Mn₃NiP₂ [Pmc2₁] by r2SCAN → E_f -0.61 eV/atom
Sb₃SmV [Pbcm] by r2SCAN → E_f -0.68 eV/atom
FeO₆TaZr [P4₂nm] by r2SCAN+U → E_f -2.97 eV/atom
MnO₂₀Ru₄Sr₁₀ [I4/m] by r2SCAN → E_f -2.44 eV/atom